When a neutral Ti vacancy (site 3 of 3) in TaTi5O12 in C2/m (36-atom cell) is calculated with DFT-r2SCAN, the mean radial shift ⟨Δr⟩ of the defect's first neighbours (negative if inward) is 0.157 Å and the largest host-atom relaxation distance is 0.194 Å. We ran DFT-PBEsol on a neutral Y vacancy in Y2Ir3PtSi4 in P-4m2 (30-atom cell, from the pure elements) and found that its formation enthalpy is 4.60 eV. We ran DFT-r2SCAN on the (110) surface of rutile MgF2 in P42/mnm (16.4 Å film) and found that its ionization potential is 9.29 eV. We ran DFT-PBEsol on AuGaSe2 in P42/m and found that its calculated bandgap energy is 1.91 eV. When SrCaPtAu in F-43m is calculated with TM, the calculated bandgap energy is 0.00 eV. We ran r2SCAN+rVV10 on Mg2AgGaSe4 in I-42m and found that its mean atomic volume is 25.3 A^3/atom. When Ag2In in Pnma is calculated with MACE-MPA-0 (machine-learned potential), the mean atomic volume is 19.5 A^3/atom. When a substitutional Sb impurity at the S site (site 1 of 2) in Ag2Al2S3Se in C2 (1 of 12 replaced) is calculated with DFT-r2SCAN, the lattice parameter a is 12.20 Å, the lattice constant b is 5.759 Å, the c lattice constant is 5.891 Å, the average distance from the dopant site to its 4 nearest neighbors is 2.659 Å and the per-atom volume change ΔV/V0 is 2.340 %. We ran DFT-HSE06 on CaPdO3 in P6322 and found that its lattice parameter a is 5.438 Å, its c lattice constant is 5.272 Å, its ρ is 4.783 g/cm^3, its average nearest-neighbour interatomic distance is 2.071 Å and its average bond length from Pd to its 6 closest atoms is 1.992 Å. We ran optPBE-vdW on the (11-20) CsY2TlSe4 surface in P-6m2 (4.1 Å thick film) and found that its conduction band minimum below the vacuum level is 2.92 eV. We ran DFT-HSE06 on the (11-20) surface of CdHgO2 in R-3m (3.5 Å film) and found that its surface energy is 0.29 J m⁻². When TlO3Cl in R3m is calculated with GW (G0W0@r2SCAN), the calculated min. direct gap is 6.529 eV. We ran r2SCAN+SOC on P substituting for Te (site 3 of 3) in ZrMoSeTe3 in P3m1 (1 in 12) and found that its electronic density of states near the Fermi level (within about 0.4 eV) is 0.305 states/eV per atom. When the (001) surface of Au2Ag3 in C2/m (4.5 Å film) is calculated with DFT-HSE06, the calculated bandgap energy is 0.00 eV. We ran PBEsol+DMFT on Fe7Al4Ge6 in Im-3m and found that its maximum PM-phase persistent d-shell moment is 1.048 Bohr magnetons and its largest instantaneous d-shell magnetic moment is 1.907 Bohr magnetons. We ran DFT-r2SCAN on a substitutional Mo impurity at the Ti site in LaTiAlGe2 in I-4m2 (1 of 5 replaced) and found that its electronic density of states near the Fermi level (within about 0.4 eV) is 0.688 states/eV per atom.